Calculated properties

We ran rVV10 on a neutral Te monovacancy (site 2 of 2) in triclinic ordered GaTe0.5Se0.5 in P-1 (32-atom cell, from the pure elements) and found that its formation enthalpy is 2.25 eV.
We ran PET-OMat-S (machine-learned potential) on a neutral C monovacancy (site 3 of 4) in rhombohedral Hf6NbC7 in R-3m (42-atom cell, from the pure elements) and found that its formation enthalpy is 1.12 eV.
We ran PET-OMat-S+D3(BJ) (machine-learned potential) on a neutral Sb antisite on the In site in orthorhombic InAl3P2Sb2 in Cmm2 (32-atom cell, from the pure elements) and found that its formation enthalpy is 1.30 eV.
When a neutral Cd monovacancy (site 3 of 5) in trigonal Cd5Zn3S7Se in P3m1 (48-atom cell, from the pure elements) is calculated with r²SCAN, the formation enthalpy is 4.29 eV.